Calculated properties

We ran HSE06 on Al4Hf2Zr (space group I4/mmm, tetragonal) and found that its calculated band gap is 0.0 eV.